First-principles data

PBEsol predicts that the polar Pca2₁ phase of ZrO2 with 6.25 cat.% Ge and 6.25 cat.% Sn (fully relaxed, one Zr28Ge2Sn2O64 SQS, lowest unconstrained polarization switching pathway found for 32 f.u.) (remark: not checked against measurements; the path passes a structure below both polar states) has a ferroelectric switching energy barrier of 3.4 meV per formula unit.

HSE06 gives the Au-Ga pair (Au_Si–Ga_Si) in silicon (charge +1, spin 1/2, about Cs symmetry, nucleus: Si with 4 Si at 2.35 to 2.36 Å, 3.75 Å from the atom with the most spin, mean of 2 alike) (remark: the isotropic part lacks core polarization) a smallest-magnitude principal value of the ²⁹Si hyperfine tensor of -9.53 MHz, an intermediate-magnitude principal value of the ²⁹Si hyperfine tensor of -10.0 MHz and a silicon-29 hyperfine interaction along the principal axis of strongest coupling of -23.3 MHz.

rev-vdW-DF2 predicts that the band of the Si-O stretch of OH bonded to Si (the lower in wavenumber of 2 such; one mode per cell) at the reacting site before the step O-H* + O-SiH3* → (O)2SiH2* + H2 (earlier: SiH3(NiPr2) binds at O-H and loses NiPr2 as HNiPr2) on a-SiO2 terminated by OH at an areal density of 4.1 nm⁻² (in-plane cell area of 1.5 nm²) (remark: one small patch, and a learned potential made the glass) has an average bond length for the stretching mode of 1.642 Å.

r2SCAN gives a Zn atom (bonded to 4 O at 1.90 to 2.11 Å) in amorphous InGaZnO4 generated with a cooling rate of 3 K/ps (defect-free, melt-quenched sample 6) (remark: such values missed their lab check; a learned potential made the glass) a ⁶⁷Zn quadrupole coupling C_Q (eQV_zz/h) of 25.3 MHz and a ηQ of 0.72.

BEEF-vdW on rev-vdW-DF2 geometries gives an ordered monolayer of the alcohol C8H18O (R-OH → RO* + H*, R = octyl, H* on a surface anion) on bare RuO2(110) (3.4 molecules per nm², 2 per cell) (remark: not checked against measurements; r2SCAN+rVV10's magnetism here may be an artefact) a surface work function prior to functionalisation of 5.79 eV.

LAK on r²SCAN geometries predicts that an In atom (neighbours O at 2.06, 2.09, 2.11, 2.23 and 2.23 Å; nearest metal Ga at 3.00 Å; 3.19 Å from the defect) at an O vacancy with one H 3.5 Å away (charge 0; as H on metal; the missing O was bonded to 1 Ga and 3 Zn; the metals nearest to the vacant site are Zn at 1.6 Å, Zn at 2.0 Å, Zn at 2.0 Å, Zn at 2.2 Å and Zn at 3.2 Å) in amorphous mixed oxide of indium, gallium and zinc in the atomic proportions 2:1:3 (remark: not checked against measurements; a learned potential made the glass; the isotropic part lacks core polarization; this form is never the stable one in HSE06) has an isotropic ¹¹⁵In HFCC of 33.0 MHz, a ¹¹⁵In hyperfine coupling tensor principal component (smallest in magnitude) of 23.0 MHz, a middle eigenvalue of the In-115 hyperfine matrix (ordered by magnitude) of 25.0 MHz and a ¹¹⁵In A-tensor principal value (largest by absolute value) of 50.0 MHz.

PBEsol on r²SCAN geometries gives the recoil ejection of AlF from the surface of a-Al2O3 with OH (reconstructed), OH → F at 3.6 nm⁻² (whole AlF group kicked away from the surface along its normal, ligands shared with neighbours included, 4 Al-O and 1 F-Al surface bonds, Al 2.39 Å below the topmost atom, 1.11 nm² slab cell at 0 K) (remark: not checked against measurements; a learned potential made the glass) an energy cost of removing a neutral AlF group with both fragment and surface held rigid of 13.04 eV.

r2SCAN gives an In atom (bonded to 6 O; 2.84 Å from the defect) at two interstitial H from a split H2 (charge 0; as one H on metal and a hydroxyl; the metals nearest to either H are In at 1.7 Å, In at 2.7 Å, In at 2.8 Å, In at 2.9 Å and In at 3.2 Å) in In2O3 in the amorphous state (remark: not checked against measurements; a learned potential made the glass; includes a lasting rearrangement of the glass; with the core hole its sign may differ) an In 1s binding energy shift in the initial-state approximation, relative to the In mean in the pristine film of -0.13 eV and an initial-state contribution to the In 1s binding energy shift, referenced to the same atom with no defect present of -0.06 eV.

HSE06 ΔSCF on r²SCAN+rVV10 geometries gives a C atom (bonded to 3 H and N; one of 2 alike) of intact adsorbed HNMe2 on OH-terminated anatase TiO2(001) (4.7 terminal OH nm⁻²) (at a coverage of 0.78/nm²) (remark: the real surface's full reconstruction is left out; at best metastable, as a reacted form is lower) a C 1s core ionization energy (relative to the vacuum level of the surface with no adsorbate, calibrated using one experimental peak) of 291.29 eV.

transition-state theory with Eckart tunneling on r²SCAN-D4//ωB97X-D3(BJ) gives the gas-phase reaction CH3CH2SH + SiCl(OSiH3)3 → HCl + Si(OSiH3)3(SCH2CH3) (second reactant: a molecular model of a chloride; surface modeled: silica) (remark: not checked against measurements) a base-10 logarithm of the limiting high-pressure rate constant k∞ in cm³ molecule⁻¹ s⁻¹ at 100 °C of -30.8, a base-10 logarithm of the limiting high-pressure rate constant k∞ in cm³ molecule⁻¹ s⁻¹ at 200 °C of -27.8, a base-10 logarithm of the limiting high-pressure rate constant k∞ in cm³ molecule⁻¹ s⁻¹ at 300 °C of -25.8 and a base-10 logarithm of the limiting high-pressure rate constant k∞ in cm³ molecule⁻¹ s⁻¹ at 400 °C of -24.4.

TASK gives defect complex of N_O and H near the interface of amorphous HfO2 on amorphous In2O3 (0.6 Å deep in a-In2O3, measured from interface 1) (remark: one site in one model; shallow levels aren't counted; the passivant doesn't stay bonded at the defect; includes a wider rearrangement of the stack; a more oxidized form may be more stable; its depth differs with its charge) an equilibrium charge state for EF = E_VBM of a-In2O3 of 6 e and a charge state of lowest formation energy at the conduction band minimum of amorphous In2O3 of 0.00 e.

HSE06 + one-dimensional multiphonon theory predicts that interstitial N (N_i) in aluminum nitride (μ_tot(q = 0) = 1 μB, μ_tot(q = -1) = 0 μB) (remark: other routes probably dominate; such values missed their lab check badly, and real capture can be far faster) has a hole capture cross section by direct multiphonon emission at 300 K for the defect in charge state -1 of 9.7e-20 cm², a hole capture cross section by direct multiphonon emission at 150 K for the defect in charge state -1 of 1.2e-19 cm², a hole capture cross section by direct multiphonon emission at 450 K for the defect in charge state -1 of 1.4e-19 cm², a direct multiphonon rate coefficient for hole capture at T = 300 K into the defect with initial charge q = -1 of 9e-13 cm³/s and an apparent activation energy Eσ for hole capture at charge -1, from the cross-section near 300 K of 0.01 eV.

rev-vdW-DF2 predicts that MoH2Cp2 adsorbed on Mo(110) precovered with 1.1 (Cp) per nm² (in-plane cell area 1.75 nm²) (remark: this method missed its lab check on clean surfaces; an adsorbate's ring lies on the surface, and has nearly left its metal; it may split as it lands; an adsorbed state may be short-lived) has a ΔΔE_ads vs. clean surface (positive = weaker binding) of 0.31 eV.

HSE06 gives an added O atom (bonded to 1 H at 0.98 Å and 1 Si at 1.64 Å with an angle of 115°; 0.6 Å into the amorphous HfO2 from the interface) at a Si dangling bond (backed by two Si and one O) with added OH (charge 0; 0.4 Å into the amorphous HfO2 from the interface) in a stack of HfO2 on Si(001) (remark: one small model of the interface) a ground-state IAO charge of O of -0.83 e.

PW6B95-D3(BJ)//ωB97X-D3(BJ) gives the reaction of Ti(CH3)Cl3 with HI to form TiCl3I and CH4 in the gas phase (remark: the same calculation in ωB97M-V missed its lab check on transition metals' reaction enthalpies) an enthalpy of reaction at 298 K of -152.6 kJ/mol.

rev-vdW-DF2//r²SCAN+rVV10 gives the reaction N(g) → N(surface) on (010)-oriented NiSi (Pnma axes, b shortest) with 3.5 nitrogen atoms per square nanometer adsorbed on its previously bare surface (surface area of 1.13 nm² per cell) (remark: not checked against measurements; a rebuilt layer, which a real surface needn't reach; the starting surface has a lower form) an average ΔE of reaction over the coverage range from zero to the present coverage of -6.19 eV.